DFT results

ZrHfGe2O8 [C2, no. 5], V_Ge (q = 0) (site 2 of 2), 24-site supercell by PBEsol (remark: doubtful: it relaxed to a cell whose proportions differ from the given one's by over 8%) -> net spin magnetization integrated over the cell 4 μB, maximum local spin moment 0.589 μB
Al3GaO6 [R3], Sn substituting for Al (site 2 of 3), 8.33% Sn by LAK -> net spin magnetization integrated over the cell 1 μB, maximum local spin moment 0.368 μB
Sc4AlInN6 [C2], C substituting for N (site 1 of 3), 1 in 24 by r2SCAN (remark: doubtful) -> net spin magnetization integrated over the cell 0.964 μB
hafnium disulfide (HfS2), V_Hf (q = 0) in a sheet, 36-site supercell by PBE (remark: doubtful: the moment doesn't fit the electron count, so bands are partly filled on this k-mesh) -> net spin magnetization integrated over the cell 2.957 μB, maximum local spin moment 0.451 μB
Tl3SbS3 [R3m, no. 160], Sb_S (q = 0), 28-site supercell by PBEsol (remark: doubtful) -> net spin magnetization integrated over the cell 0.324 μB, maximum local spin moment 0.060 μB
pyrargyrite silver thioantimonite, Sn_Sb, 1-in-6 replacement by r2SCAN+D3(BJ)-ATM (remark: doubtful) -> net spin magnetization integrated over the cell 0.430 μB, maximum local spin moment 0.051 μB
MnP2GeSe6, V_Se (q = 0) in a sheet, 30-site supercell by PBE+U -> net spin magnetization integrated over the cell 15 μB, maximum local spin moment 4.486 μB
Ti5SiN8 [I-4, no. 82], N_i (q = 0), 28-site supercell by revTPSS (remark: doubtful) -> net spin magnetization integrated over the cell 1 μB